Calculated properties

formula & symmetry & theory & result \\
\hline
ScMn6Si6 & P6/mmm & r2SCAN meta-GGA & plasma frequency 2.00 eV; rms Fermi velocity 3.09 ×10⁵ m/s; resistivity times mean free path 39.5 ×10⁻¹⁶ Ω m²; lowest plasma frequency 1.32 eV; highest plasma frequency 2.27 eV; resistivity times mean free path along best axis 31.3 ×10⁻¹⁶ Ω m² \\
Sr6Co5O15 & C2 & r2SCAN+U & bulk over shear modulus 1.91; longitudinal sound speed 5.98 km/s; transverse sound speed 3.32 km/s; mean sound speed 3.70 km/s; Debye temperature 474 K; minimum lattice thermal conductivity 1.3 W/(m K) \\